Simulation summary

* Hf2Zr2VS10 (C2/m), neutral S interstitial, 30-atom cell: rVV10 largest shift of a host atom 1.182 Å
* C3HfMoTa2 (No. 160): SevenNet-l3i5 (machine-learned potential) bulk modulus 238 GPa
* HfNbPd (No. 129), (100)-oriented surface, 5.1 Å thick: DFT-PBEsol density of states within about 0.2 eV of the Fermi level 1.064 states/eV per atom
* HKSe3 (No. 2): DFT-PBEsol calculated band gap 0.7 eV
* AgAl3Ni2 (No. 156), Co substitutional on Ni (CoNi) (6-fold site), 1 out of 8: MS-PBEl (remark: doubtful: it includes the strain energy of another functional's geometry) substitution energy 0.4 eV
* Bi6Se4S2Te3 (Cm): r2SCAN+D3(BJ) energy of formation -0.4 eV/atom
* CoV2S4 (C2/m): DFT-PBEsol elastic Debye temperature 584.5 K
* MgRh3Y2 (No. 164), (10-10)-oriented surface, 12.1 Å thick: HISS work function 3.4 eV
* ordered Ba0.5Ca0.5Rh3Ge2 (No. 191): DFT-r2SCAN (remark: doubtful: the cell and its end members may not have kept one structure) energy of mixing from BaRh3Ge2 and CaRh3Ge2 in the P6/mmm structure 13.96 meV/atom
* MgNiRh2 (No. 119): DFT-HSE06 calculated band gap 0.0 eV
* As3Ca2Mg5N2 (No. 139): DFT-HSE06 density of states within about 0.4 eV of the Fermi level 0.420 states/eV per atom
* BeBr3Tl (No. 12), (001)-oriented surface, 16.3 Å thick: DFT-r2SCAN surface energy 0.1 J/m2
* Al3CoCu2Hf2Zr (No. 38), (010)-oriented surface, 5.6 Å thick: DFT-r2SCAN mean distance to the nearest neighbour 2.458 Å, distance between the film's outermost nuclei 4.204 Å, shortest distance between two atoms 2.390 Å
* CoNbSi (No. 62): DFT-HSE06 volume 13 Å³/atom
* PtZn3 (I4/mmm), (100) surface, 5.6 Å film: DFT-r2SCAN mean distance to the nearest neighbour 2.619 Å, distance between the film's outermost nuclei 3.898 Å, shortest distance between two atoms 2.545 Å
* LaCu2F6 (C2/m): DFT-r2SCAN shortest distance between two atoms 1.950 Å
* AgPdZr (No. 129): DFT-HSE06 density of states within about 0.4 eV of the Fermi level 0.462 states/eV per atom
* FeMnNi7Pt2 (No. 8): DFT-PBEsol density of states within about 0.4 eV of the Fermi level 1.289 states/eV per atom, spin polarisation near the Fermi level -28.68 %, largest spin moment on one atom 3.135 μB, energy of mixing from Mn2Pt2Ni7 and Fe2Pt2Ni7 in the C2/m structure 2.579 meV/atom
* CoInSn (No. 127): DFT-r2SCAN energy of formation 0.1 eV/atom
* AgBi2Pt (No. 164), (11-20)-oriented surface, 8.9 Å thick: DFT-r2SCAN density of states within about 0.2 eV of the Fermi level 0.438 states/eV per atom
* cubic zinc peroxide: DFT-PBEsol shear modulus (Hill average) 67.82 GPa, Young's modulus (Hill average) 178.1 GPa, elastic constant C11 249.2 GPa, elastic constant C12 113.6 GPa, elastic constant C44 67.84 GPa, Poisson's ratio (Hill average) 0.313
* AsP2Sb3Sc6 (No. 12), neutral Sb-site vacancy (VSb) (site 1 of 2), 36 atoms per supercell: BEEF-vdW density of states within about 0.4 eV of the Fermi level 0.347 states/eV per atom
* Co6NbTi (No. 187), neutral Ti antisite on the Co site (TiCo) (site 1 of 2), 24 atoms per supercell: DFT-r2SCAN (remark: doubtful: the average over energy may be far from the value at the Fermi level itself, and can even change the other way) density of states within about 0.4 eV of the Fermi level 0.947 states/eV per atom
* cubic zirconium vanadate (No. 205), Ir substitutional on vanadium (Ir_V), 1 out of 8: DFT-HSE06 calculated gap between filled and empty levels 2.069 eV